hydroxylated α-Al2O3(0001), with 15.3 bridging OH per nm², C atom (in C13H17HfO; bonded to H, 2 C and Hf; C-C 1.45 to 1.46 Å, C-Hf 2.49 Å) of the adsorbed product of the step O-H* + Hf(MeCp)2Me(OMe) → O-Hf(MeCp)2(OMe)* + CH4, coverage 0.73 per nm²
functional: PBEsol ΔSCF on r2SCAN+rVV10 geometries
remark: its lab check passed, but had no case like this; the product may have lower forms
binding energy Eb of the carbon 1s level with respect to the vacuum level of the surface without adsorbates (calibrated to one measured line): 287.10 eV

β-Si3N4(0001) with 6.0 NH2 and 6.0 NH per nm², C atom (bonded to H, O and 2 C; one of 4 alike) of intact adsorbed Ti(OiPr)4, coverage 0.67 per nm²
functional: PBEsol ΔSCF on r2SCAN+rVV10 geometries
remark: its lab check passed, but had no case like this
binding energy Eb of the carbon 1s level with respect to the vacuum level of the surface without adsorbates (calibrated to one measured line): 290.44 eV

bare (-111) surface of monoclinic HfO2, C atom (in C2H6N; bonded to 3 H and N; C-N 1.46 Å) of reacted SiMe2(NMe2)2 (split into C4H12NSi (on Hf and O) and C2H6N (on Hf)), at a coverage of 0.76/nm²
functional: PBEsol ΔSCF on r2SCAN+rVV10 geometries
remark: its lab check passed, but had no case like this; other products may be lower
binding energy Eb of the carbon 1s level with respect to the vacuum level of the surface without adsorbates (calibrated to one measured line): 290.22 eV

pristine ruthenium (0001) substrate, C atom (bonded to 3 H and N; one of 4 alike) of intact adsorbed SiMe2(NMe2)2, at a coverage of 0.99/nm²
functional: PBEsol ΔSCF on r2SCAN+rVV10 geometries
remark: its lab check passed, but had no case like this
C 1s BE (vs. EF, one-point calibration to experiment): 285.61 eV

dried a-SiO2 with strained, exposed Si atoms and 1.4 free OH groups per nm², C atom (bonded to H, O and C) of intact adsorbed benzaldehyde, at a coverage of 0.69/nm²
functional: PBEsol ΔSCF on r2SCAN+rVV10 geometries
remark: its lab check passed, but had no case like this; one small patch, and a learned potential made the glass; the surface is metastable, as it has a lower form; at best metastable, as a reacted form is lower; less sure, as electrons probably drifted into a level that the hole pulls down
binding energy Eb of the carbon 1s level with respect to the vacuum level of the surface without adsorbates (calibrated to one measured line): 293.51 eV

gaseous triisopropoxoaluminium (Al(OiPr)3), C atom (bonded to H, O and 2 C; one of 3 alike), gas phase, single molecule
functional: HSE06 ΔSCF on r2SCAN+rVV10 geometries
remark: its lab check passed, but lacked some of these elements
C 1s CEBE (vs. vacuum, calibrated to one measured line): 291.98 eV
C 1s binding energy shift relative to C bonded to 4 H in gas-phase CH4: 1.14 eV

bare InP(110), C atom (in C3H9Si; bonded to 3 H and Si; one of 3 alike) of the adsorbed product of the step SiMe3(NMe2) → SiMe3* + NMe2*, coverage 0.68 per nm²
functional: PBEsol ΔSCF on r2SCAN+rVV10 geometries
remark: its lab check passed, but had no case like this; the product may have lower forms
binding energy Eb of the carbon 1s level with respect to the vacuum level of the surface without adsorbates (calibrated to one measured line): 288.87 eV

amorphous InGaZnO4 with a surface OH density of 6.9 nm⁻², C atom (in C6H18HfN3; bonded to 3 H and N; C-N 1.45 Å; one of 5 alike) of the adsorbed product of the step O-H* + Hf(NMe2)4 → O-Hf(NMe2)3* + HNMe2, at a coverage of 0.86/nm²
functional: PBEsol ΔSCF on r2SCAN+rVV10 geometries
remark: its lab check passed, but had no case like this; one small patch, and a learned potential made the glass; the surface is metastable, as it has a lower form; the product may have lower forms
binding energy Eb of the carbon 1s level with respect to the vacuum level of the surface without adsorbates (calibrated to one measured line): 289.89 eV

gaseous dimethylsilane (SiH2Me2), C atom (bonded to 3 H and Si; one of 2 alike), gas phase, single molecule
functional: PBEsol ΔSCF on r2SCAN+rVV10 geometries
C 1s CEBE (vs. vacuum, calibrated to one measured line): 290.21 eV
C 1s binding energy shift relative to C bonded to 4 H in gas-phase CH4: -0.63 eV

bare Mo(110), C atom (bonded to 3 F and C; C-F 1.33 to 1.38 Å, C-C 1.50 Å) of intact adsorbed hexafluoroacetylacetone (enol), coverage 0.89 per nm²
functional: r2SCAN ΔSCF on r2SCAN+rVV10 geometries
remark: its lab check passed, but had no case like this
C 1s BE (vs. EF, one-point calibration to experiment): 291.95 eV

clean NiSi(010) (Pnma setting, b the shortest axis), C atom (bonded to 3 H and Si; one of 3 alike) of intact adsorbed SiHMe3, at a coverage of 0.89/nm²
functional: PBEsol ΔSCF on r2SCAN+rVV10 geometries
remark: its lab check passed, but had no case like this; the thin slab distorts; the surface is metastable, as it has a lower form; the hole is probably overscreened in this small cell
C 1s BE (vs. EF, one-point calibration to experiment): 284.50 eV

gaseous isopropoxodimethylgallium (GaMe2(OiPr)), C atom (bonded to 3 H and Ga; one of 2 alike), isolated molecule
functional: PBEsol ΔSCF on r2SCAN+rVV10 geometries
remark: its lab check passed, but lacked some of these elements
C 1s CEBE (vs. vacuum, calibrated to one measured line): 289.92 eV
C 1s binding energy shift relative to C bonded to 4 H in gas-phase CH4: -0.92 eV

pristine tungsten (110) substrate, C atom (bonded to 3 H and N; one of 2 alike) of intact adsorbed SiMe3(NMe2), at a coverage of 0.88/nm²
functional: PBEsol ΔSCF on r2SCAN+rVV10 geometries
remark: its lab check passed, but had no case like this
C 1s BE (vs. EF, one-point calibration to experiment): 285.64 eV

bare Rh(111), C atom (bonded to 3 H and N; one of 2 alike) of intact adsorbed SiMe3(NMe2), coverage 1.01 per nm²
functional: PBEsol ΔSCF on r2SCAN+rVV10 geometries
remark: its lab check passed, but had no case like this
C 1s BE (vs. EF, one-point calibration to experiment): 285.24 eV

gaseous methoxo(methyl)bis(methylcyclopentadienyl)zirconium (Zr(MeCp)2Me(OMe)), C atom (bonded to 3 H and Zr), gas phase, single molecule
functional: RPBE ΔSCF on r2SCAN+rVV10 geometries
remark: its lab check passed, but lacked some of these elements
C 1s CEBE (vs. vacuum, calibrated to one measured line): 288.11 eV
C 1s binding energy shift relative to C bonded to 4 H in gas-phase CH4: -2.73 eV

Ir(111) slab with a p(2×2) array of O adatoms in threefold fcc positions (¼ monolayer), C atom (bonded to 3 H and O) of intact adsorbed MeOH, at a coverage of 0.98/nm²
functional: PBEsol ΔSCF on r2SCAN+rVV10 geometries
C 1s BE (vs. EF, one-point calibration to experiment): 285.94 eV

TaN(100) (cubic, clean, distorted), C atom (bonded to H and 2 C, and to Ta of the surface; C-C 1.44 to 1.52 Å, C-surface Ta 2.37 Å; one of 4 alike) of intact adsorbed aniline, at a coverage of 0.65/nm²
functional: RPBE ΔSCF on r2SCAN+rVV10 geometries
remark: its lab check passed, but had no case like this; the thin slab distorts; the surface is metastable, as it has a lower form; the slab is probably too thin, so it may be 0.4 eV off
C 1s BE (vs. EF, one-point calibration to experiment): 284.37 eV

hydroxyl-covered anatase TiO2(001) with a terminal OH density of 4.7 × 10¹⁴ cm⁻², C atom (in C3H9Si; bonded to 3 H and Si; one of 3 alike) of the adsorbed product of the step O-H* + SiMe3(NMe2) → O-SiMe3* + HNMe2, at a coverage of 0.78/nm²
functional: HSE06 ΔSCF on r2SCAN+rVV10 geometries
remark: its lab check passed, but had no case like this; the real surface's full reconstruction is left out; the product may have lower forms
binding energy Eb of the carbon 1s level with respect to the vacuum level of the surface without adsorbates (calibrated to one measured line): 289.22 eV

bare NiAl (110) substrate, C atom (bonded to 3 H and N; one of 3 alike) of intact adsorbed NMe3, at a coverage of 1.08/nm²
functional: PBEsol ΔSCF on r2SCAN+rVV10 geometries
remark: its lab check passed, but had no case like this; the hole is probably overscreened in this small cell
C 1s BE (vs. EF, one-point calibration to experiment): 285.94 eV

clean Si(100)-p(2×2) surface with asymmetric dimers, C atom (bonded to 3 H and Si; one of 3 alike) of intact adsorbed SiMe3(OMe), at a coverage of 0.85/nm²
functional: HSE06 ΔSCF on r2SCAN+rVV10 geometries
remark: its lab check passed, but had no case like this; at best metastable, as a reacted form is lower
binding energy Eb of the carbon 1s level with respect to the vacuum level of the surface without adsorbates (calibrated to one measured line): 289.65 eV

hydroxylated monoclinic ZrO2(-111), with 4.5 bridging OH per nm², C atom (bonded to 3 H and N; one of 4 alike) of intact adsorbed SiMe2(NMe2)2, coverage 0.75 per nm²
functional: HSE06 ΔSCF on r2SCAN+rVV10 geometries
remark: its lab check passed, but had no case like this; a bond of the surface opens
binding energy Eb of the carbon 1s level with respect to the vacuum level of the surface without adsorbates (calibrated to one measured line): 290.47 eV

bare RuAl (110) substrate, C atom (bonded to 2 H and C, and to Ru of the surface) of intact adsorbed C2H4, at a coverage of 1.00/nm²
functional: r2SCAN ΔSCF on r2SCAN+rVV10 geometries
remark: its lab check passed, but had no case like this
C 1s BE (vs. EF, one-point calibration to experiment): 283.52 eV

gaseous acetylacetone (enol) (Hacac), C atom (bonded to O and 2 C; C-O 1.31 Å, C-C 1.38 to 1.49 Å), gas phase, single molecule
functional: PBEsol ΔSCF on r2SCAN+rVV10 geometries
C 1s CEBE (vs. vacuum, calibrated to one measured line): 292.86 eV
C 1s binding energy shift relative to C bonded to 4 H in gas-phase CH4: 2.02 eV

bare TiN (100) substrate, C atom (in C2F3O2; bonded to 3 F and C) of reacted CF3COOH (split into C2F3O2 (on Ti) and H (on N)), at a coverage of 0.86/nm²
functional: PBEsol ΔSCF on r2SCAN+rVV10 geometries
remark: its lab check passed, but had no case like this; other products may be lower; a charge-transfer final state, so the main line may lie higher
C 1s BE (vs. EF, one-point calibration to experiment): 292.23 eV